First-principles data

At the r²SCAN+rVV10 level, Mg3CdSe4 (space group P-43m) shows a mean Mg on-site force constant of 99 N/m, a mean Cd on-site force constant of 92 N/m and a mean Se on-site force constant of 115 N/m.
At the r²SCAN+U level, monoclinic CsUCl$_{4}$ (cesium uranium chloride) (space group C2/c) shows a mean Cs on-site force constant of 22 N/m, a mean U on-site force constant of 154 N/m and a mean Cl on-site force constant of 55 N/m.
At the r²SCAN+U level, monoclinic SrCrF$_{5}$ (strontium chromium fluoride) (space group C2/c) shows a mean Sr on-site force constant of 139 N/m, a mean Cr on-site force constant of 449 N/m and a mean F on-site force constant of 123 N/m.
At the r2SCAN level, hexagonal Zr$_{2}$NiAs$_{2}$ (zirconium nickel arsenide) (space group P6$_{3}$/mmc) shows a mean Zr on-site force constant of 139 N/m, a mean Ni on-site force constant of 166 N/m and a mean As on-site force constant of 205 N/m.
According to r²SCAN+rVV10, C10H8CoN6O4S2 (space group P-1) has a mean Co on-site force constant of 177 N/m, a mean C on-site force constant of 812 N/m, a mean O on-site force constant of 314 N/m, a mean N on-site force constant of 743 N/m, a mean H on-site force constant of 230 N/m and a mean S on-site force constant of 227 N/m.
At the r²SCAN+U level, monoclinic Y$_{2}$MgVO$_{6}$ (yttrium magnesium vanadium oxide) (space group P2$_{1}$/c) shows a mean Y on-site force constant of 218 N/m, a mean Mg on-site force constant of 196 N/m, a mean V on-site force constant of 381 N/m and a mean O on-site force constant of 193 N/m.
At the r²SCAN+rVV10 level, rock-salt strontium telluride (space group Fm$\bar{3}$m) shows a mean Sr on-site force constant of 63 N/m and a mean Te on-site force constant of 67 N/m.
According to r²SCAN+rVV10, hexagonal CsGdS$_{2}$ (cesium gadolinium sulfide) (space group P6$_{3}$/mmc) has a mean Cs on-site force constant of 39 N/m, a mean Gd on-site force constant of 130 N/m and a mean S on-site force constant of 88 N/m.
At the r2SCAN level, NaCrSe2 (space group R-3m) shows a mean Na on-site force constant of 33 N/m, a mean Cr on-site force constant of 156 N/m and a mean Se on-site force constant of 111 N/m.
According to r²SCAN+U, monoclinic La$_{2}$AlVO$_{6}$ (lanthanum aluminum vanadium oxide) (space group P2$_{1}$/c) has a mean La on-site force constant of 180 N/m, a mean Al on-site force constant of 300 N/m, a mean V on-site force constant of 354 N/m and a mean O on-site force constant of 190 N/m.
At the r2SCAN level, B-type aluminum metaphosphate shows a mean Al on-site force constant of 320 N/m, a mean P on-site force constant of 1077 N/m and a mean O on-site force constant of 425 N/m.
At the r2SCAN level, cubic Li$_{3}$GaN$_{2}$ (lithium gallium nitride) (space group Ia$\bar{3}$) shows a mean Li on-site force constant of 90 N/m, a mean Ga on-site force constant of 276 N/m and a mean N on-site force constant of 207 N/m.
At the r2SCAN level, trigonal Fe$_{2}$Co$_{3}$Ge (iron cobalt germanide) (space group P$\bar{3}$m1) shows a mean Fe on-site force constant of 184 N/m, a mean Co on-site force constant of 177 N/m and a mean Ge on-site force constant of 168 N/m.
At the r2SCAN level, monoclinic Cr$_{2}$TiS$_{4}$ (chromium titanium sulfide) (space group C2/m) shows a mean Cr on-site force constant of 169 N/m, a mean Ti on-site force constant of 126 N/m and a mean S on-site force constant of 138 N/m.
At the r2SCAN level, tetragonal HoTiSi (holmium titanium silicide) (space group P4/nmm) shows a mean Ho on-site force constant of 111 N/m, a mean Ti on-site force constant of 136 N/m and a mean Si on-site force constant of 124 N/m.
At the r²SCAN+U level, triclinic V$_{2}$O$_{3}$ (vanadium sesquioxide) (space group P$\bar{1}$) shows a mean V on-site force constant of 291 N/m and a mean O on-site force constant of 213 N/m.
At the r²SCAN+rVV10 level, tetragonal ThCl$_{4}$ (thorium tetrachloride) (space group I4$_{1}$/a) shows a mean Th on-site force constant of 197 N/m and a mean Cl on-site force constant of 76 N/m.
At the r²SCAN+rVV10 level, AgMgZn2Se4 (space group I-42m) shows a mean Ag on-site force constant of 69 N/m, a mean Mg on-site force constant of 90 N/m, a mean Zn on-site force constant of 96 N/m and a mean Se on-site force constant of 119 N/m.
According to r²SCAN+U+rVV10, Rb2LiCrI6 (space group C2/m) has a mean Rb on-site force constant of 15 N/m, a mean Li on-site force constant of 20 N/m, a mean Cr on-site force constant of 131 N/m and a mean I on-site force constant of 48 N/m.
According to r2SCAN, Ba3GdRe2O9 (space group P63/mmc) has a mean Ba on-site force constant of 72 N/m, a mean Gd on-site force constant of 229 N/m, a mean Re on-site force constant of 606 N/m and a mean O on-site force constant of 150 N/m.
At the r2SCAN level, Pt2GaCrO8 (space group Cmmm) shows a mean Pt on-site force constant of 740 N/m, a mean Ga on-site force constant of 225 N/m, a mean Cr on-site force constant of 329 N/m and a mean O on-site force constant of 266 N/m.
According to r2SCAN, LiNd2OsO6 (space group P21/c) has a mean Li on-site force constant of 49 N/m, a mean Nd on-site force constant of 200 N/m, a mean Os on-site force constant of 656 N/m and a mean O on-site force constant of 190 N/m.
At the r2SCAN level, monoclinic Mg$_{5}$Al$_{7}$O$_{16}$ (magnesium aluminum oxide) (space group P2/m) shows a mean Mg on-site force constant of 201 N/m, a mean Al on-site force constant of 281 N/m and a mean O on-site force constant of 250 N/m.
At the r2SCAN level, tetragonal PtGaTaO$_{6}$ (platinum gallium tantalum oxide) (space group P4$_{2}$nm) shows a mean Pt on-site force constant of 676 N/m, a mean Ga on-site force constant of 249 N/m, a mean Ta on-site force constant of 426 N/m and a mean O on-site force constant of 259 N/m.
At the r²SCAN+rVV10 level, rhombohedral TlBiSe$_{2}$ (thallium bismuth selenide) (space group R$\bar{3}$m) shows a mean Tl on-site force constant of 25 N/m, a mean Bi on-site force constant of 72 N/m and a mean Se on-site force constant of 63 N/m.
At the r²SCAN+U level, triclinic CuMn$_{2}$CrO$_{6}$ (copper manganese chromium oxide) (space group P1) shows a mean Cu on-site force constant of 171 N/m, a mean Mn on-site force constant of 333 N/m, a mean Cr on-site force constant of 370 N/m and a mean O on-site force constant of 205 N/m.
At the r2SCAN level, cubic NbRhGe (niobium rhodium germanide) (space group F$\bar{4}$3m) shows a mean Nb on-site force constant of 237 N/m, a mean Rh on-site force constant of 240 N/m and a mean Ge on-site force constant of 157 N/m.
According to r²SCAN+rVV10, In2TeS2 (space group I41md) has a mean In on-site force constant of 152 N/m, a mean Te on-site force constant of 87 N/m and a mean S on-site force constant of 132 N/m.
According to r2SCAN, orthorhombic RbDy(SO$_{4}$)$_{2}$ (rubidium dysprosium sulfate) (space group Pnna) has a mean Rb on-site force constant of 32 N/m, a mean Dy on-site force constant of 215 N/m, a mean S on-site force constant of 1242 N/m and a mean O on-site force constant of 365 N/m.
At the r2SCAN level, tetragonal Cu$_{2}$InGaSe$_{4}$ (copper indium gallium selenide) (space group I$\bar{4}$) shows a mean Cu on-site force constant of 60 N/m, a mean In on-site force constant of 136 N/m, a mean Ga on-site force constant of 143 N/m and a mean Se on-site force constant of 136 N/m.
According to r2SCAN, orthorhombic Sr$_{2}$ZrO$_{4}$ (strontium zirconium oxide) (space group Pbam) has a mean Sr on-site force constant of 146 N/m, a mean Zr on-site force constant of 311 N/m and a mean O on-site force constant of 152 N/m.
At the r2SCAN level, wadsleyite-type zinc silicate shows a mean Zn on-site force constant of 147 N/m, a mean Si on-site force constant of 661 N/m and a mean O on-site force constant of 266 N/m.